Simulation summary

When Al2In2SnO8 (C2/m) is calculated with r2SCAN0 (remark: doubtful: it includes the strain energy of another functional's geometry), the formation energy referenced to the C2/m phases of In4SnO8 and Al4SnO8 is -37.73 meV per atom.